Compound  Space group  Case  Theory  Remark  Specific surface energy [J/m2]
SrCdSi3  I4mm  (100) surface, 7.0 Å film  r²SCAN+D4  doubtful: it includes the strain energy of another functional's geometry  0.60
CoSbS(001) surface  P2₁3  11.7 Å slab  SevenNet-l3i5 (machine-learned potential)  -  0.58